Simulation summary

We ran GW (G₀W₀@PBEsol) on Na2 Ni1 O3 (C2/m, No. 12) (using the Na$_2$PdO$_3$ cell parameters) and found that its calculated E$_g$ is 1.43 eV.
We ran HSE06 on Ba1 La2 O4 (Cmcm, No. 63) (+0.75% [100] uniaxial strain) and found that its calculated minimum direct band gap is 3.937 eV.